Simulation summary

a shorted capacitor of polar (Pca21) Hf0.5Zr0.5O2 (001) between Ti-ended TiN(111) electrodes, 8 cation planes thick, ordered alloy, rock-salt TiN strained to fit the film, abrupt single-domain model, polarization counted from cubic fluorite, polarized from bottom to top, with one O vacancy between cation planes 2 and 3 from the bottom, on a site that is fourfold in the bulk, one per 79 Å², neutral cell by LDA on r2SCAN+rVV10 geometries (remark: not checked against measurements; the film became distorted at an interface) → VFE (uncorrected, relative to O2 at 0 K) 6.59 eV
short-circuited Al(111)/wurtzite Al0.67Sc0.33N(0001)/Al(111) capacitor, 8 cation planes thick, ordered alloy with zigzag chains of the rarer cation, fcc Al strained to fit the film, abrupt single-domain model, polarized from bottom to top, with one N vacancy in the layer of cation plane 7 from the bottom, one per 55 Å², neutral cell by PBEsol with a finer k-mesh on r2SCAN+rVV10 geometries (remark: not checked against measurements; an electrode reconstructed) → VFE (uncorrected, relative to N2 at 0 K) 4.26 eV
short-circuited Ru(0001)/Pca2_1-Hf0.5Zr0.5O2(001)/Ru(0001) heterostructure, 8 cation planes thick, ordered alloy, hcp Ru strained to fit the film, abrupt single-domain model, polarization counted from cubic fluorite, polarized from bottom to top, with one O vacancy in the outermost layer at the top interface, one per 79 Å², neutral cell by PBEsol on r2SCAN+rVV10 geometries (remark: not checked against measurements; the electrode is strained by up to 5.9%) → VFE (uncorrected, relative to O2 at 0 K) 3.82 eV